Compound; Case; Theory; Remark; q (E_VBM ≤ EF ≤ E_CBM, Si0.75Ge0.25) [e]
a Si dangling bond (backed by two Si and one O) with added F near the interface of SiO2 on Si0.75Ge0.25(001) strained to Si; 0.8 Å into the Si0.75Ge0.25 from interface 2; HSE06 hybrid DFT; "one site in one model; shallow levels aren't counted; a lower structure may be missing"; 0.00